First-principles data

* RbBa2Pt (space group P3m1): r2SCAN+rVV10 atomic volume 55 Å³/atom
* Ta2NbCl7 (space group I4/m): HSE06 hybrid DFT calculated minimum direct band gap 1.37 eV
* KZr2S2 (space group P-3m1): r2SCAN meta-GGA density 4.15 g/cm³, energy above the convex hull of competing phases 234 meV per atom, cohesive energy E_c 4.89 eV per atom, Fermi-level density of states 0.75 per eV per atom
* Cu Σ5(310) with B: PBE grain-boundary segregation energy E_seg -1.25 eV per solute, strengthening/embrittling energy (positive if embrittling) -0.775 eV per solute, energy of segregation of the least tightly bound solute -1.25 eV, dilation perpendicular to the boundary plane 0.480 Å
* LiB2PS2 (space group I-4m2): r2SCAN+rVV10 ΔH_f -0.7 eV per atom
* IrPtSi (space group Pnma), (211) facet: r2SCAN meta-GGA specific surface energy 2.4 J/m²
* YTa5Ru4 (space group P4/mmm), no spin: r2SCAN meta-GGA ΔH_f -0.4 eV per atom
* TaC/AlN/GaN heterostructure at −2.4% strain with a 6-monolayer barrier and In in plane 3 of the channel: PBE (remark: planes in order from the GaN) 2DEG density 3.22 10¹²/cm², buckling of the flattest nitride plane 0.62 Å, depth of the electron gas 6.06 Å, subband energy separation 1.11 eV
* NaHf3Pd5 (space group P4/nmm): r2SCAN+rVV10 ΔH_f -0.7 eV per atom
* KAcTe2 (space group Fm-3m): r2SCAN+rVV10 total magnetic moment per atom 0.0 Bohr magnetons per atom
* AcCBr (space group C2/m): optB86b-vdW density 6.47 g/cm³, Fermi-level density of states 0.35 per eV per atom
* NV⁻ in 3C-SiC with back C at (−1, −1.6, +0.5)% strain: ΔSCF r2SCAN ZPL 1.082 eV
* spinel ZnGa2O4 (space group Fd-3m): HSE06 hybrid DFT calculated minimum direct band gap 4.61 eV
* PbBiO(PO4) (space group P-1): r2SCAN meta-GGA total magnetic moment per atom 0.0 Bohr magnetons per atom
* Ni2Np3B2N3 (space group I4/mmm), (001) facet: RPBE E_ads(C) from RPBE 2.36 eV, RPBE-calculated adsorption energy E_ads for CH3 0.79 eV, DFT-RPBE adsorption energy of atomic carbon minus that of CH3 1.58 eV
* Ce7N8Te2 (space group C2/m): r2SCAN+rVV10 ΔH_f -1.7 eV per atom
* ilmenite-type ZnTiO3 (space group R-3): G0W0 from r2SCAN calculated G0W0 band gap 5.07 eV; vs expt.: band gap 3.06 eV
* K2Na5O2Br2Cl (space group I4/mmm): r2SCAN meta-GGA total magnetic moment per atom 0.0 Bohr magnetons per atom
* GdNbB4 (space group P6/mmm): r2SCAN meta-GGA ΔH_f -0.8 eV per atom
* CrZrO5 (space group P4/n): r2SCAN+rVV10 atomic volume 13 Å³/atom
* K4GeSe4 (space group P-43n): r2SCAN+rVV10 atomic volume 32 Å³/atom
* ZrMoRu2 (space group I4/mmm): r2SCAN+rVV10 density 10.21 g/cm³, energy above the convex hull of competing phases 272 meV per atom, cohesive energy E_c 6.44 eV per atom, Fermi-level density of states 1.22 per eV per atom
* ballistically displaced Cd in InP subjected to +1.5% strain: PBEsol Born-Oppenheimer dynamics with relativistic knock-on kinematics minimum incident electron energy to displace an atom 239 keV
* Ge: germanium with 2 C added and 3 Ge removed, structure eacf4d: r2SCAN meta-GGA E − E_start -0.21 eV
* YZr4Bi (space group Cmcm): r2SCAN meta-GGA density 7.28 g/cm³, energy above the convex hull of competing phases 29 meV per atom, cohesive energy E_c 5.21 eV per atom, Fermi-level density of states 0.73 per eV per atom
* UAl3Si (space group Cmmm), (010) facet: RPBE E_ads(Cl) from RPBE -1.55 eV, RPBE-calculated adsorption energy E_ads for OH -1.24 eV, DFT-RPBE adsorption energy of atomic chlorine minus that of OH -0.31 eV
* UHf2Hg2 (space group I4/mmm): r2SCAN meta-GGA ΔH_f 0.1 eV per atom
* Cu2ZrGeS4 (space group P2/m): r2SCAN meta-GGA atomic volume 19 Å³/atom
* Co Σ5(310) with B and Zr: DFT (PBE) interfacial energy of the grain boundary -1.31 J/m², grain-boundary segregation energy E_seg -1.57 eV per solute, energy of segregation of the least tightly bound solute -1.48 eV, dilation perpendicular to the boundary plane 1.23 Å
* Sc2Au3 (space group I4/mmm): r2SCAN meta-GGA total magnetic moment per atom 0.0 Bohr magnetons per atom
* LiMgTa4O12 (space group Cmmm): r2SCAN meta-GGA density 7.59 g/cm³, energy above the convex hull of competing phases 81 meV per atom, cohesive energy E_c 6.76 eV per atom, Fermi-level density of states 0.26 per eV per atom
* LiReN2 (space group P63/mmc), (0001) facet, another cut: r2SCAN meta-GGA (remark: may be polar) specific surface energy 2.7 J/m²